DFT results

Mg1 O6 Si2 Zn1 in I222 was studied in HSE06 hybrid DFT (remark: doubtful: it includes the strain energy of another functional's geometry), where its energy of mixing ΔE$_{mix}$ (reference states: ZnSiO$_{3}$ and MgSiO$_{3}$, both in space group Ibam) equals -3.702 meV/atom.